The 197Au nuclear gamma resonance (NGR) spectrum of rhombohedral Pt2AuZn in #166 was studied in r²SCAN, where its Au quadrupole splitting equals -0.09 mm/s, its electric field gradient V_zz at Au equals -0.89 ×10²¹ V/m² and its asymmetry parameter of the electric field gradient at Au equals 0.00. monoclinic MnCrS4 in #12 was studied in r2SCAN with spin–orbit coupling, where its Mn orbital moment for magnetization along the b axis equals 0.003 μB, its orbital moment μ_L of Mn for spins parallel to [−0.08 0 1] equals 0.002 μB and its orbital moment μ_L of Cr for spins parallel to [−0.08 0 1] equals -0.017 μB. Within r2SCAN+rVV10, monoclinic Sr8NiAg2 in #12 is found to have an electric field gradient V_zz at Ni of -1.44 ×10²¹ V/m², an asymmetry parameter of the electric field gradient at Ni of 0.23, a magnitude of C_Q(Ni) of 5.65 MHz, a highest pure quadrupole resonance frequency of nickel of 2.85 MHz, an electric field gradient V_zz at Ag of 4.14 ×10²¹ V/m² and an asymmetry parameter of the electric field gradient at Ag of 0.40. Within r²SCAN, orthorhombic Y2RuAuAl4 in #38 is found to have a magnitude of C_Q(Au) of 263 MHz and a highest pure quadrupole resonance frequency of gold of 132 MHz.